Simulation summary

At the r²SCAN level, YPt6In in P4/mmm shows an elastic tensor component C11 of 272 GPa, an elastic tensor component C12 of 162 GPa, an elastic tensor component C13 of 167 GPa, an elastic tensor component C33 of 273 GPa, an elastic tensor component C44 of 88.3 GPa and an elastic tensor component C66 of 81.1 GPa. According to r2SCAN+rVV10, C13H13AgN2O2S in P-1, No. 2 has an elastic tensor component C24 of 6.4 GPa, an elastic tensor component C25 of -1.4 GPa, an elastic tensor component C26 of 2.5 GPa, an elastic tensor component C34 of 7.3 GPa, an elastic tensor component C35 of -2.7 GPa and an elastic tensor component C36 of -1.3 GPa. At the r²SCAN level, Y3Fe2Ni7 in R-3m, No. 166 shows an elastic tensor component C11 of 213 GPa, an elastic tensor component C12 of 85.6 GPa, an elastic tensor component C13 of 87.5 GPa, an elastic tensor component C33 of 245 GPa, an elastic tensor component C44 of 56.8 GPa and an elastic tensor component C14 of 10.0 GPa. According to r²SCAN, Zn3GaCr8S16 in R3m, No. 160 has an elastic tensor component C11 of 155 GPa, an elastic tensor component C12 of 59.6 GPa, an elastic tensor component C13 of 53.0 GPa, an elastic tensor component C33 of 160 GPa, an elastic tensor component C44 of 41.2 GPa and an elastic tensor component C14 of -8.8 GPa. According to r²SCAN, NdCoAsO in P4/nmm, No. 129 has an elastic tensor component C11 of 213 GPa, an elastic tensor component C12 of 59.2 GPa, an elastic tensor component C13 of 73.0 GPa, an elastic tensor component C33 of 124 GPa, an elastic tensor component C44 of 49.2 GPa and an elastic tensor component C66 of 67.4 GPa. At the r²SCAN level, La2Pd6Ga in R-3m shows an elastic tensor component C11 of 171 GPa, an elastic tensor component C12 of 82.6 GPa, an elastic tensor component C13 of 98.9 GPa, an elastic tensor component C33 of 152 GPa, an elastic tensor component C44 of 32.3 GPa and an elastic tensor component C14 of -4.0 GPa. According to r2SCAN+U, MgMnSi2O6 in C2/c, No. 15 has an elastic tensor component C44 of 66.2 GPa, an elastic tensor component C55 of 61.9 GPa, an elastic tensor component C66 of 45.0 GPa, an elastic tensor component C15 of 26.4 GPa, an elastic tensor component C25 of 7.5 GPa and an elastic tensor component C35 of 3.7 GPa. At the r²SCAN level, ZrRhGa5 in P4/mmm shows an elastic tensor component C11 of 203 GPa, an elastic tensor component C12 of 53.5 GPa, an elastic tensor component C13 of 88.6 GPa, an elastic tensor component C33 of 209 GPa, an elastic tensor component C44 of 52.0 GPa and an elastic tensor component C66 of 38.4 GPa. According to r²SCAN, Pd9Cu2Bi in P4/mmm, No. 123 has an elastic tensor component C11 of 200 GPa, an elastic tensor component C12 of 137 GPa, an elastic tensor component C13 of 155 GPa, an elastic tensor component C33 of 181 GPa, an elastic tensor component C44 of 67.6 GPa and an elastic tensor component C66 of 44.9 GPa. According to r²SCAN, La2CoGe2 in C2/m, No. 12 has an elastic tensor component C11 of 122 GPa, an elastic tensor component C12 of 37.7 GPa, an elastic tensor component C13 of 39.5 GPa, an elastic tensor component C22 of 113 GPa, an elastic tensor component C23 of 49.6 GPa and an elastic tensor component C33 of 126 GPa. According to r2SCAN+rVV10, C12H6O2S2 in P21/c has an elastic tensor component C46 of -1.6 GPa. At the r²SCAN level, La4Ni3C5 in C2/m, No. 12 shows an elastic tensor component C11 of 186 GPa, an elastic tensor component C12 of 48.5 GPa, an elastic tensor component C13 of 96.0 GPa, an elastic tensor component C22 of 164 GPa, an elastic tensor component C23 of 47.0 GPa and an elastic tensor component C33 of 124 GPa. At the r²SCAN level, Y2BiO2 in I4/mmm, No. 139 shows an elastic tensor component C11 of 146 GPa, an elastic tensor component C12 of 72.0 GPa, an elastic tensor component C13 of 35.7 GPa, an elastic tensor component C33 of 119 GPa, an elastic tensor component C44 of 22.4 GPa and an elastic tensor component C66 of 62.1 GPa. According to r²SCAN, Ag6ClF7 in R3 has an elastic tensor component C11 of 71.6 GPa, an elastic tensor component C12 of 55.2 GPa, an elastic tensor component C13 of 49.7 GPa, an elastic tensor component C33 of 58.3 GPa, an elastic tensor component C44 of 11.7 GPa and an elastic tensor component C14 of 1.4 GPa. At the r²SCAN level, Ca8Ag2Al in C2/m, No. 12 (remark: elastically unstable) shows an elastic tensor component C11 of 48.8 GPa, an elastic tensor component C12 of 17.7 GPa, an elastic tensor component C13 of 14.2 GPa, an elastic tensor component C22 of 49.7 GPa, an elastic tensor component C23 of 14.6 GPa and an elastic tensor component C33 of 41.0 GPa. According to r²SCAN, Sc2Pd2Ga3 in C2/m, No. 12 has an elastic tensor component C44 of 76.2 GPa, an elastic tensor component C55 of 53.5 GPa, an elastic tensor component C66 of 35.9 GPa, an elastic tensor component C15 of 4.2 GPa, an elastic tensor component C25 of -6.0 GPa and an elastic tensor component C35 of 18.6 GPa. According to r²SCAN, Tl2TiO3 in Pnma, No. 62 has an elastic tensor component C44 of 10.1 GPa, an elastic tensor component C55 of 12.4 GPa and an elastic tensor component C66 of 17.9 GPa. According to r²SCAN, Sc7SnS5 in Cmcm has an elastic tensor component C11 of 140 GPa, an elastic tensor component C12 of 81.1 GPa, an elastic tensor component C13 of 65.6 GPa, an elastic tensor component C22 of 137 GPa, an elastic tensor component C23 of 70.5 GPa and an elastic tensor component C33 of 160 GPa. At the r²SCAN level, SrNiPdAl5 in Imm2, No. 44 shows an elastic tensor component C11 of 151 GPa, an elastic tensor component C12 of 58.1 GPa, an elastic tensor component C13 of 36.4 GPa, an elastic tensor component C22 of 164 GPa, an elastic tensor component C23 of 57.5 GPa and an elastic tensor component C33 of 134 GPa. At the r2SCAN+U level, pyroxene CaMnGe2O6 shows an elastic tensor component C46 of 2.4 GPa. According to r²SCAN, Cu2GeTeS2 in Imm2, No. 44 has an elastic tensor component C11 of 127 GPa, an elastic tensor component C12 of 30.3 GPa, an elastic tensor component C13 of 56.8 GPa, an elastic tensor component C22 of 131 GPa, an elastic tensor component C23 of 53.1 GPa and an elastic tensor component C33 of 100 GPa. At the r2SCAN+U level, AgNi2TeO6 in P1, No. 1 shows an elastic tensor component C11 of 262 GPa, an elastic tensor component C12 of 131 GPa, an elastic tensor component C13 of 107 GPa, an elastic tensor component C22 of 244 GPa, an elastic tensor component C23 of 106 GPa and an elastic tensor component C33 of 225 GPa. According to r²SCAN, Pr2Fe2O3Se2 in I4/mmm, No. 139 has an elastic tensor component C11 of 191 GPa, an elastic tensor component C12 of 82.0 GPa, an elastic tensor component C13 of 56.3 GPa, an elastic tensor component C33 of 93.3 GPa, an elastic tensor component C44 of 41.7 GPa and an elastic tensor component C66 of 65.3 GPa. According to r²SCAN, In5Ga2 in P-1 has an elastic tensor component C24 of -4.5 GPa, an elastic tensor component C25 of 0.0 GPa, an elastic tensor component C26 of 0.7 GPa, an elastic tensor component C34 of -5.8 GPa, an elastic tensor component C35 of 0.2 GPa and an elastic tensor component C36 of -1.1 GPa. At the r²SCAN level, YMgCrS4 in Imma, No. 74 shows an elastic tensor component C11 of 116 GPa, an elastic tensor component C12 of 38.6 GPa, an elastic tensor component C13 of 55.3 GPa, an elastic tensor component C22 of 120 GPa, an elastic tensor component C23 of 60.7 GPa and an elastic tensor component C33 of 99.9 GPa. At the r²SCAN level, TiFe2Pt9 in P4/mmm, No. 123 shows an elastic tensor component C11 of 357 GPa, an elastic tensor component C12 of 200 GPa, an elastic tensor component C13 of 201 GPa, an elastic tensor component C33 of 353 GPa, an elastic tensor component C44 of 124 GPa and an elastic tensor component C66 of 126 GPa. According to r²SCAN, Mn2ZnGa2 in C2/m, No. 12 has an elastic tensor component C11 of 138 GPa, an elastic tensor component C12 of 47.7 GPa, an elastic tensor component C13 of 44.8 GPa, an elastic tensor component C22 of 126 GPa, an elastic tensor component C23 of 40.3 GPa and an elastic tensor component C33 of 144 GPa. At the r²SCAN level, Ni3RhPt2 in P4/mmm, No. 123 shows an elastic tensor component C11 of 388 GPa, an elastic tensor component C12 of 140 GPa, an elastic tensor component C13 of 189 GPa, an elastic tensor component C33 of 303 GPa, an elastic tensor component C44 of 137 GPa and an elastic tensor component C66 of 80.8 GPa. At the r²SCAN level, V2Ru5Rh in I4/mmm, No. 139 shows an elastic tensor component C11 of 524 GPa, an elastic tensor component C12 of 132 GPa, an elastic tensor component C13 of 240 GPa, an elastic tensor component C33 of 410 GPa, an elastic tensor component C44 of 206 GPa and an elastic tensor component C66 of 93.6 GPa. At the r²SCAN level, BaMg2Zn in Cmcm, No. 63 shows an elastic tensor component C11 of 44.1 GPa, an elastic tensor component C12 of 24.8 GPa, an elastic tensor component C13 of 19.1 GPa, an elastic tensor component C22 of 34.7 GPa, an elastic tensor component C23 of 10.2 GPa and an elastic tensor component C33 of 56.5 GPa. According to r2SCAN+rVV10, K2CeSc2Se6 in C2/m, No. 12 has an elastic tensor component C46 of 6.8 GPa. At the r2SCAN+rVV10 level, C2H4N8O6 in P-1 shows an elastic tensor component C24 of 5.8 GPa, an elastic tensor component C25 of 1.3 GPa, an elastic tensor component C26 of -2.4 GPa, an elastic tensor component C34 of 2.8 GPa, an elastic tensor component C35 of 1.2 GPa and an elastic tensor component C36 of 1.1 GPa.